DFT results

* F-43m AlAs containing 3.4×10²⁰ cm⁻³ of Si_Al defects (1.56% of Al sites), periodic dopants in charge state q = 0, undoped lattice parameters from r2SCAN, w/o SOC: LAK on r²SCAN geometries (remark: not checked against measurements) number of conduction electrons per impurity atom 1